We ran r2SCAN+rVV10 on r2SCAN geometries on interstitial Al in amorphous Hf<sub>2</sub>Si<sub>2</sub>O<sub>5</sub>N<sub>2</sub> (q = +1, midgap Fermi level, mean over the most stable site in each supercell) (remark: not checked against measurements; a learned potential made the glass; charge or spin leaves the guest in some cells) and found that its E<sub>sol</sub> (ref. bulk Al) is -1.38 eV and its incorporation energy relative to an isolated Al atom is -5.12 eV.
We ran RPBE on r2SCAN geometries on cobalt incorporated on the nickel sublattice (Co<sub>Ni</sub>) in nickel silicide (Ni<sub>2</sub>Si) (Pnma, orthorhombic) (lowest of the nonequivalent sites, elemental-reference or zero-vacancy-energy bounds for the rich limits, equilibrium with other compounds disregarded) (remark: not checked against measurements) and found that its solution energy of Co under Ni-rich conditions, relative to bulk Co is 0.07 eV and its solution energy of Co under Si-rich conditions, relative to bulk Co is -0.70 eV.
We ran PBEsol on r2SCAN geometries on interstitial Au in amorphous Cu<sub>50</sub>Zr<sub>50</sub> (geometry-optimized from the largest cavities, site average) (remark: not checked against measurements; a learned potential made the glass) and found that its E<sub>sol</sub> (ref. bulk Au) is -0.68 eV.
When platinum incorporated on the zirconium sublattice (Pt<sub>Zr</sub>) in zirconium boride (ZrB<sub>2</sub>) (P6/mmm, hexagonal) (chemical potentials bounded by the elemental phases or spontaneous vacancy formation, competing compounds not considered) is calculated with RPBE on r2SCAN geometries (remark: not checked against measurements; may not be converged with the cell's size), the solution energy of Pt under Zr-rich conditions, relative to bulk Pt is 5.26 eV and the solution energy of Pt under B-rich conditions, relative to bulk Pt is 2.27 eV.
We ran r2SCAN on interstitial Bi in amorphous Ti<sub>35</sub>Al<sub>15</sub>N<sub>50</sub> (geometry-optimized from the largest cavities, site average) (remark: not checked against measurements; a learned potential made the glass; the glass settled further at some sites) and found that its E<sub>sol</sub> (ref. bulk Bi) is 1.86 eV.
When O trapped at a vacancy of Ta in tantalum boride (TaB<sub>2</sub>) (P6/mmm, hexagonal) (Ta vacancy creation plus O insertion beside 2 B, chemical potentials set by O<sub>2</sub> gas and pure tantalum) is calculated with r2SCAN (remark: not checked against measurements; the real crystal is probably full of vacancies, unlike this ideal one), the dissolution energy neglecting zero-point vibrations is 0.64 eV and the ZPE-corrected solution energy is 0.70 eV.
When an interstitial platinum atom (Pt<sub>i</sub>) in tantalum nitride (Ta<sub>5</sub>N<sub>6</sub>) (P6<sub>3</sub>/mcm, hexagonal) is calculated with optB86b-vdW on r2SCAN geometries (remark: not checked against measurements), the dissolution energy of Pt, referenced to bulk Pt is 5.29 eV.
We ran optB86b-vdW on r2SCAN geometries on palladium incorporated on the carbon sublattice (Pd<sub>C</sub>) in titanium carbide (TiC) (Fm-3m, cubic) (chemical potentials bounded by the elemental phases or spontaneous vacancy formation, competing compounds not considered) (remark: not checked against measurements) and found that its solution energy of Pd under Ti-rich conditions, relative to bulk Pd is 3.59 eV and its solution energy of Pd under C-rich conditions, relative to bulk Pd is 4.45 eV.
When interstitial Ag in amorphous Si<sub>4</sub>O<sub>5</sub>N<sub>2</sub> (q = +2, midgap Fermi level, mean over the most stable site in each supercell) is calculated with r2SCAN (remark: not checked against measurements; a learned potential made the glass; charge or spin leaves the guest in some cells), the E<sub>sol</sub> (ref. bulk Ag) is 4.80 eV and the incorporation energy relative to an isolated Ag atom is 1.93 eV.
When P trapped at a vacancy in Pt (Fm-3m, cubic) (P coordinated by 8 Pt, vacancy formation energy included, P from PH<sub>3</sub> releasing H<sub>2</sub>) is calculated with RPBE on rescaled r2SCAN geometries (remark: not checked against measurements; run without spin, though r2SCAN would give the crystal moments), the dissolution energy neglecting zero-point vibrations is 0.10 eV and the E<sub>sol</sub> incl. r2SCAN ZPE is -0.09 eV.
We ran r2SCAN on bismuth incorporated on the molybdenum sublattice (Bi<sub>Mo</sub>) in molybdenum silicide (MoSi<sub>2</sub>) (I4/mmm, tetragonal) (remark: not checked against measurements; may not be converged with the cell's size) and found that its solution energy of Bi relative to bulk Bi and bulk Mo is 8.61 eV.
We ran r2SCAN+rVV10 on one NO molecule in amorphous SiO<sub>2</sub> containing one OH for every six silicon atoms (simulated as Si<sub>36</sub>O<sub>75</sub>H<sub>6</sub>) (deepest energy well in a single cell, centered 3.09 Å from the closest atom of the undisturbed matrix, with a closest contact of 2.79 Å between N and H) (remark: not checked against measurements; the glass is a bond-switching model; the search can miss sites where the gas takes an electron or reacts) and found that its solution energy E<sub>sol</sub> (gas-phase reference, negative = bound) is -0.36 eV and its zero-point energy (ZPE) contribution to the energy of solution is 0.03 eV.
When an interstitial fluorine atom (F<sub>i</sub>) in niobium nitride (Nb<sub>4</sub>N<sub>3</sub>) (I4/mmm, tetragonal) (ground-state site, F source: HF, by-product: H<sub>2</sub>) is calculated with RPBE on rescaled r2SCAN geometries (remark: not checked against measurements; the lowest interstitial has a host atom off its site, which may take a high barrier to reach), the dissolution energy neglecting zero-point vibrations is 2.04 eV and the E<sub>sol</sub> incl. r2SCAN ZPE is 1.97 eV.
We ran PBEsol on r2SCAN geometries on an interstitial Au atom in organosilicate glass (SiCOH) with a single methyl group per Si (charge state 0, averaged over the lowest-energy site in each cell) (remark: not checked against measurements; the glass is a bond-switching model) and found that its E<sub>sol</sub> (ref. bulk Au) is 3.00 eV and its incorporation energy relative to an isolated Au atom is -0.74 eV.
We ran RPBE on r2SCAN geometries on an interstitial silver atom (Ag<sub>i</sub>) in vanadium nitride (V<sub>2</sub>N) (P-31m, trigonal) (remark: not checked against measurements) and found that its dissolution energy of Ag, referenced to bulk Ag is 6.72 eV.
When indium incorporated on the titanium sublattice (In<sub>Ti</sub>) in titanium nitride (TiN) (Fm-3m, cubic) is calculated with PBEsol on r2SCAN geometries (remark: not checked against measurements), the solution energy of In relative to bulk In and bulk Ti is 6.26 eV.
When zinc incorporated on the nitrogen sublattice (Zn<sub>N</sub>) in niobium nitride (Nb<sub>2</sub>N) (P-31m, trigonal) (lowest of the nonequivalent sites, elemental-reference or zero-vacancy-energy bounds for the rich limits, equilibrium with other compounds disregarded) is calculated with optB86b-vdW on r2SCAN geometries (remark: not checked against measurements), the solution energy of Zn under Nb-rich conditions, relative to bulk Zn is 3.34 eV and the solution energy of Zn under N-rich conditions, relative to bulk Zn is 6.49 eV.
We ran r2SCAN on interstitial Ga in amorphous Ti<sub>37</sub>Al<sub>27</sub>C<sub>36</sub> (geometry-optimized from the largest cavities, site average) (remark: not checked against measurements; a learned potential made the glass; an estimate, as the glass settled further at some sites) and found that its E<sub>sol</sub> (ref. bulk Ga) is 0.44 eV.
When Au on C's site in Mo2C (Pbcn) (rich limits set by the pure elements or spontaneous vacancies, ignoring other compounds) is calculated with optB86b-vdW on r2SCAN geometries (remark: not checked against measurements), the solution energy of Au under Mo-rich conditions, relative to bulk Au is 6.15 eV and the solution energy of Au under C-rich conditions, relative to bulk Au is 6.71 eV.
We ran r2SCAN on antimony incorporated on the niobium sublattice (Sb<sub>Nb</sub>) in niobium nitride (NbN) (P-6m2, hexagonal) (chemical potentials bounded by the elemental phases or spontaneous vacancy formation, competing compounds not considered) (remark: not checked against measurements) and found that its solution energy of Sb under Nb-rich conditions, relative to bulk Sb is 5.79 eV and its solution energy of Sb under N-rich conditions, relative to bulk Sb is 3.13 eV.
We ran r2SCAN on an interstitial sulfur atom (S<sub>i</sub>) in titanium silicide (Ti<sub>5</sub>Si<sub>3</sub>) (P6<sub>3</sub>/mcm, hexagonal) (preferred site, S with 6 Ti nearest neighbors, H<sub>2</sub>S as S source and H<sub>2</sub> as by-product) (remark: not checked against measurements) and found that its dissolution energy neglecting zero-point vibrations is -2.92 eV and its ZPE-corrected solution energy is -2.99 eV.
When Cl trapped at a vacancy of Si in nickel silicide (Ni<sub>3</sub>Si) (Pm-3m, cubic) (Si vacancy creation plus Cl insertion beside 12 Ni, chemical potentials set by Cl<sub>2</sub> gas and pure silicon) is calculated with r2SCAN (remark: not checked against measurements), the dissolution energy neglecting zero-point vibrations is 4.54 eV and the ZPE-corrected solution energy is 4.55 eV.
We ran r2SCAN on Rh on Mo's site in MoC (P-6m2) (rich limits set by the pure elements or spontaneous vacancies, ignoring other compounds) (remark: not checked against measurements) and found that its solution energy of Rh under Mo-rich conditions, relative to bulk Rh is 1.81 eV and its solution energy of Rh under C-rich conditions, relative to bulk Rh is 1.39 eV.
We ran RPBE on r2SCAN geometries on an interstitial rhenium atom (Re<sub>i</sub>) in tantalum carbide (Ta<sub>2</sub>C) (P-3m1, trigonal) (remark: not checked against measurements) and found that its dissolution energy of Re, referenced to bulk Re is 7.04 eV.
When an interstitial tin atom (Sn<sub>i</sub>) in tungsten carbide (WC) (P-6m2, hexagonal) is calculated with optB86b-vdW on r2SCAN geometries (remark: not checked against measurements; it pushes an atom of C off its site), the dissolution energy of Sn, referenced to bulk Sn is 13.57 eV.
We ran RPBE on r2SCAN geometries on an interstitial chromium atom (Cr<sub>i</sub>) in molybdenum phosphide (MoP) (P-6m2, hexagonal) (remark: not checked against measurements) and found that its dissolution energy of Cr, referenced to bulk Cr is 4.61 eV.
We ran r2SCAN on an extra Pt atom in fluorosilicate glass (SiOF) with 7% F (charge +2, Fermi level at mid-gap, mean over cells' lowest sites) (remark: not checked against measurements; the glass is a bond-switching model) and found that its E<sub>sol</sub> (ref. bulk Pt) is 6.97 eV and its incorporation energy relative to an isolated Pt atom is 1.30 eV.
We ran optB86b-vdW on r2SCAN geometries on potassium incorporated on the hafnium sublattice (K<sub>Hf</sub>) in hafnium boride (HfB<sub>2</sub>) (P6/mmm, hexagonal) (remark: not checked against measurements; may not be converged with the cell's size) and found that its solution energy of K relative to bulk K and bulk Hf is 6.90 eV.
We ran RPBE on r2SCAN geometries on magnesium incorporated on the tantalum sublattice (Mg<sub>Ta</sub>) in tantalum nitride (Ta<sub>4</sub>N<sub>3</sub>) (I4/mmm, tetragonal) (B1-derived structure with ordered vacancies, energetically preferred inequivalent site) (remark: not checked against measurements) and found that its solution energy of Mg relative to bulk Mg and bulk Ta is -0.17 eV.
We ran optB86b-vdW on r2SCAN geometries on osmium incorporated on the boron sublattice (Os<sub>B</sub>) in titanium boride (TiB<sub>2</sub>) (P6/mmm, hexagonal) (remark: not checked against measurements; may not be converged with the cell's size) and found that its solution energy of Os relative to bulk Os and bulk B is 8.17 eV.
When indium incorporated on the rhodium sublattice (In<sub>Rh</sub>) in rhodium silicide (RhSi) (Pnma, orthorhombic) is calculated with RPBE on r2SCAN geometries (remark: not checked against measurements), the solution energy of In relative to bulk In and bulk Rh is 3.01 eV.
When an interstitial tin atom (Sn<sub>i</sub>) in molybdenum silicide (Mo<sub>3</sub>Si) (Pm-3n, cubic) is calculated with PBEsol on r2SCAN geometries (remark: not checked against measurements; it pushes an atom of Si off its site), the dissolution energy of Sn, referenced to bulk Sn is 7.48 eV.